| formula | symmetry | functional | theoretical minimum direct band gap [eV] |
|---|---|---|---|
| Al5P2As3 | I-4m2 | N12-SX | 2.365 |
| SrAg2S2 | I4/mmm | PBE0 | 2.371 |